First-principles data

When the aqueous cleavage of the Si-N bond of Si(NH2)2(OH)-NHSiH3 (a cluster model of silicon nitride) by HF2⁻ (no further explicit waters, etchant at 1 mol/L, associative path) is calculated with r²SCAN-D4/SMD//B3LYP-D4 (remark: this method missed its lab check; in ωB97M-V/SMD it lies below a neighboring minimum, so is no barrier from that side; with so few waters the separated reactants lie too high, so the etchant seems too reactive), the Gibbs energy of the third transition state relative to the separated reactants (Si-N breaks, 25 °C) is 11.4 kJ/mol.

We ran r²SCAN-D4/SMD//B3LYP-D4 on Si–H bond cleavage in the silicon cluster model Si(SiH3)3-H by OH⁻ in aqueous solution (with 2 extra explicit water molecules and 1 M etchant, via an associative route) (remark: this method missed its lab check; in ωB97M-V/SMD it lies below a neighboring minimum, so is no barrier from that side) and found that its Gibbs energy of the third transition state relative to the separated reactants (H transfer, 25 °C) is 35.2 kJ/mol.

When the aqueous cleavage of the Sn-O bond of Sn(OH)3-OGa(OH)2(H2O) (a cluster model of an oxide of In, Ga, Zn or Sn, such as IGZO or ITO) by oxalic acid (microsolvated by 3 extra waters, 1 mol/L etchant, metal binds the entering ligand first) is calculated with PBE0-D3(BJ)/SMD//B3LYP-D4 (remark: this method missed its lab check; no saddle was found, so a constrained structure stands in for it; includes the metal's uptake of water; the metal may hold too few waters; forms with a further bridge, which can be much lower, were left out), the Gibbs energy of the third transition state relative to the separated reactants (Sn-O breaks, 25 °C) is -68.9 kJ/mol.

When the aqueous reaction Si(OH)3-NHSiH3 + OH⁻ (Si–N scission, SiN_x cluster model) (with 6 extra explicit water molecules and 1 M etchant, via an associative route) is calculated with LC-ωPBE-D3(BJ)/SMD//B3LYP-D4 (remark: this method missed its lab check; in ωB97M-V/SMD it lies below a neighboring minimum, so is no barrier from that side), the Gibbs energy of the third transition state relative to the separated reactants (Si-N breaks, 25 °C) is 14.8 kJ/mol.

We ran ωB97M-V/C-PCM//B3LYP-D4 on the two-HF pathway for Si–N cleavage of the silicon nitride model cluster Si(NH2)F2-NHSiH3 in water (1 M pre-complexed etchant, +3 explicit H2O, associative route) (remark: this method missed its lab check; in ωB97M-V/SMD it lies below a neighboring minimum, so is no barrier from that side) and found that its Gibbs energy of the third transition state relative to the separated reactants (2 H transfers, 25 °C) is -39.8 kJ/mol.

When HF-induced splitting of SiF3-OSiH3 (SiO2 model cluster) at its Si–O bond under aqueous conditions (with 6 extra explicit water molecules and 1 M etchant, via an associative route) is calculated with ωB97M-V/C-PCM//B3LYP-D4 (remark: this method missed its lab check; in ωB97M-V/SMD it lies below a neighboring minimum, so is no barrier from that side), the Gibbs energy of the third transition state relative to the separated reactants (H transfer, 25 °C) is 3.7 kJ/mol.